Computed values

| Formula | Case | Functional | Remark | Result |
|---|---|---|---|---|
| NH₃ adsorbed on Ru(101̄5) precovered with 1.2 chd per nm² | 1.69 nm² cell, chd: 1,3-cyclohexadiene | RPBE//rev-vdW-DF2 | the same calculation in rev-vdW-DF2 missed its lab check on clean surfaces | adsorption energy (negative if bound) -0.62 eV |
| Rh(EtCp)(CO)2 adsorbed on Rh(111) precovered with 1.3 (EtCp) per nm² | lateral cell area: 1.57 nm² | r2SCAN+rVV10//rev-vdW-DF2 | the same calculation in rev-vdW-DF2 missed its lab check on clean surfaces; the slab's lower magnetic state isn't used | adsorption energy (negative if bound) -3.97 eV |
| RuH₂(PF₃)₄ on the CH₃-modified RuAl(100) slab (aluminum termination, initial CH₃ surface density 2.5 per nm²) | lateral cell area: 1.61 nm² | r2SCAN+rVV10//rev-vdW-DF2 | the same calculation in rev-vdW-DF2 missed its lab check on clean surfaces; an adsorbed state may be short-lived | adsorption energy (negative if bound) -0.90 eV |
| Ir(MeCp)(chd) adsorbed on Ir(211) precovered with 1.6 (MeCp) per nm² | 1.82 nm² cell, chd: 1,3-cyclohexadiene | rev-vdW-DF2 | this method missed its lab check on clean surfaces; an adsorbate's ring lies on the surface, and has nearly left its metal | adsorption energy (negative if bound) -3.14 eV |
| MoCl4 adsorbed on Mo(321) precovered with 7.2 CO per nm² | 1.11 nm² cell | RPBE//rev-vdW-DF2 | the same calculation in rev-vdW-DF2 missed its lab check on clean surfaces; the layer rearranges into a higher form than its reference, and a lower one may exist | adsorption energy (negative if bound) -1.17 eV |
| HNMe2 adsorbed on bare diamond(100), with symmetric dimers (2×1) | intact molecule, surface coverage 0.99 nm^-2 | HSE06-D3//r2SCAN+rVV10 | the same calculation in r2SCAN+rVV10 missed its lab check; electrons probably enter the slab's conduction band, so it's sensitive to the cell and method | adsorption energy (negative if bound) -0.96 eV |
| Ti(CH3)2Cp2 adsorbed on Si-terminated C54-TiSi2(111) precovered with 8.8 Cl per nm² | lateral cell area: 1.82 nm² | r2SCAN+rVV10//rev-vdW-DF2 | the same calculation in rev-vdW-DF2 missed its lab check on clean surfaces; the surface itself rearranges; the layer rearranges into a lower form than its reference; may include a further rebuilding of the surface | adsorption energy (negative if bound) -0.86 eV |
| HNMe2 adsorbed on hydroxylated monoclinic ZrO2(001), with 7.5 bridging OH per nm² | intact molecule, surface coverage 0.93 nm^-2 | r2SCAN+rVV10 | not checked against measurements | adsorption energy (negative if bound) -1.14 eV |
| AlH(CH₃)₂ on Al-terminated θ-CuAl₂(001) at a dmap precoverage of 2.2 per nm² | 1.83 nm² cell, dmap: 1-dimethylamino-2-propoxide | RPBE//rev-vdW-DF2 | the same calculation in rev-vdW-DF2 missed its lab check on clean surfaces; the layer rearranges into a higher form than its reference, and a lower one may exist | adsorption energy (negative if bound) -0.49 eV |
| Si₂H₆ on a Si(100)-(2×1) slab whose dimers each hold one NH₂ and one H, with all NH₂ on the same side of the row | intact molecule, surface coverage 0.85 nm^-2 | r2SCAN+rVV10 | not checked against measurements; at best metastable, as a reacted form is lower in r2SCAN+rVV10 | adsorption energy (negative if bound) -0.31 eV |
| SiMe3(NMe2) adsorbed on bare GaP(110) | intact molecule, surface coverage 0.80 nm^-2 | rev-vdW-DF2//r2SCAN+rVV10 | the same calculation in r2SCAN+rVV10 missed its lab check | adsorption energy (negative if bound) -0.91 eV |
| AlCl₃ adsorbed on the mixed aluminum/nickel-terminated (110) face of NiAl already covered with 8.5 CO species per square nanometer | lateral cell area: 0.94 nm² | optB88-vdW//rev-vdW-DF2 | the same calculation in rev-vdW-DF2 missed its lab check on clean surfaces | adsorption energy (negative if bound) -0.83 eV |
| PH3 adsorbed on AlN(10-10), with one NH2 on each top Al and one H on each top N | coverage 1.08 per nm², intact | RPBE-D3//r2SCAN+rVV10 | not checked against measurements | adsorption energy (negative if bound) -0.25 eV |
| CoH(PF₃)₄ adsorbed on the mixed cobalt/silicon-terminated (100) face of CoSi already covered with 2.6 PF₃ species per square nanometer | lateral cell area: 1.56 nm² | optB88-vdW//rev-vdW-DF2 | the same calculation in rev-vdW-DF2 missed its lab check on clean surfaces | adsorption energy (negative if bound) -1.12 eV; change in adsorption energy from the clean surface (positive if weaker) -0.17 eV |
| NiCp(NO) adsorbed on Si-terminated NiSi2(111) precovered with 5.2 I per nm² | 1.15 nm² cell | rev-vdW-DF2 | this method missed its lab check on clean surfaces; an adsorbed state may be short-lived | adsorption energy (negative if bound) -0.73 eV |
| HCl on Si-terminated tetragonal WSi₂(112) with 14.5 preadsorbed O atoms per nm² | lateral cell area: 1.24 nm² | optB88-vdW//rev-vdW-DF2 | the same calculation in rev-vdW-DF2 missed its lab check on clean surfaces; the surface itself rearranges; an adsorbed state may be short-lived; only a state on top of the layer, and a chemisorbed one may have been missed; the layer has a lower arrangement that the search missed; may include a further rebuilding of the surface | adsorption energy (negative if bound) -0.31 eV |
| Sn(NMe2)4 adsorbed on bare hexagonal La2O3(0001) | intact molecule, surface coverage 0.83 nm^-2 | r2SCAN+rVV10 | not checked against measurements | adsorption energy (negative if bound) -2.39 eV |